According to PET-OMat-S (machine-learned potential), Ba2FeTaO6 (P4/mmm) (remark: not the ground state) has a Hill-averaged shear modulus GH of 91.60 GPa, an isotropic Young's modulus in the Voigt–Reuss–Hill (VRH) scheme of 226.2 GPa, a C11 of 290.9 GPa, a C12 of 91.03 GPa, a C13 of 86.71 GPa and a C33 of 194.1 GPa.
According to DFT (PBE), cubic AgMgF3 (remark: without LO-TO splitting) has a highest Γ-point phonon frequency of 486 cm^-1.